Calculated properties

[PBEsol] Zr3GaN (Cmcm), (110) surface, 9.7 Å film: N(E) within ~0.2 eV of EF = 0.874 states/eV per atom
[r2SCAN] Ti2Ge(101) surface (No. 140), 15.6 Å slab: N(E) within ~0.2 eV of EF = 0.629 states/eV per atom
[PBEsol] ScBiSe(110) surface (No. 129), 5.4 Å slab (remark: doubtful): N(E) within ~0.2 eV of EF = 0.577 states/eV per atom
[HSE06] HfMoGe(001) surface (No. 62), 8.3 Å slab: N(E) within ~0.2 eV of EF = 0.416 states/eV per atom
[PBEsol] HfNbMnCo (No. 216): N(E) within ~0.2 eV of EF = 0.641 states/eV per atom, ⟨vF⟩ = 3.129 10⁵ m/s, spin polarization P close to the Fermi level = 48.05 %, GH = 69.18 GPa, E_Hill = 186.1 GPa, elastic stiffness c11 = 320.2 GPa
[vdW-DF3-opt1] Ta2Mo (No. 164): N(E) within ~0.2 eV of EF = 0.984 states/eV per atom
[r2SCAN+SOC] CaYAuSn (F-43m): N(E) within ~0.2 eV of EF = 0.332 states/eV per atom, ⟨vF⟩ = 4.759 10⁵ m/s
[r2SCAN+D3(BJ)] Ti4AgAl5 (P4/mmm), (110) surface, 8.0 Å film: N(E) within ~0.2 eV of EF = 0.816 states/eV per atom
[PBEsol] Mg3Y4Ru2(110) surface (No. 10), 13.6 Å slab: N(E) within ~0.2 eV of EF = 0.805 states/eV per atom
[HSE06] Fe3Pt2Ni (P4/mmm), (101) surface, 10.3 Å film: N(E) within ~0.2 eV of EF = 0.278 states/eV per atom, spin polarization P close to the Fermi level = -22.87 %, highest spin magnetic moment among all atomic sites = 3.525 Bohr magnetons
[PBEsol] Ba2SnBi2 (P4/mbm), (100) surface, 21.0 Å film (remark: doubtful): N(E) within ~0.2 eV of EF = 0.485 states/eV per atom
[MGGAC] BaGa2Al4(100) surface (No. 65), 9.0 Å slab (remark: doubtful): N(E) within ~0.2 eV of EF = 0.372 states/eV per atom
[rev-vdW-DF2] Nb2W3Mo4 (No. 164): N(E) within ~0.2 eV of EF = 0.500 states/eV per atom
[optB88-vdW] VIr2(001) surface (No. 141), 17.3 Å slab: N(E) within ~0.2 eV of EF = 1.024 states/eV per atom, spin polarization P close to the Fermi level = 11.83 %, highest spin magnetic moment among all atomic sites = 0.332 Bohr magnetons
[TM] PtPd6Ag2 (No. 12): N(E) within ~0.2 eV of EF = 1.445 states/eV per atom
[r2SCAN-L] YScPd (P-62m): N(E) within ~0.2 eV of EF = 1.237 states/eV per atom